First-principles data

| formula | space group | case | method | result |
|---|---|---|---|---|
| monoclinic tin silicide SnSi2 | C2/m, no. 12 | uniaxial strain ∥ [001]: +2% | GGA-PBEsol | mean density of states in a window of roughly ±0.4 eV centred on E_F 0.173 states/eV per atom; strain energy 2.808 meV atom⁻¹; uniaxial stress σ (positive in tension) 1.734 GPa |
| trigonal hafnium niobium aluminum carbide HfNbAlC | P-3m1, no. 164 | P-3m1 ordered phase, 17% dissimilar pairs | AM05 | mean density of states in a window of roughly ±0.4 eV centred on E_F 0.354 states/eV per atom |